First-principles data

[rev-vdW-DF2] Ta(HBr)(NH2)Br adsorbed on N-terminated ε-TaN(10-11): d(Ta_ads–N_surf), shortest = 1.99 Å, nearest-neighbour distance from adsorbate Ta to surface Ta = 2.79 Å, d(N_ads–Ta_surf), shortest = 2.17 Å, longest Ta-Br bond length in the adsorbate = 2.84 Å, Br–H bond length in the adsorbate = 1.48 Å, Ta–N bond length in the adsorbate = 2.17 Å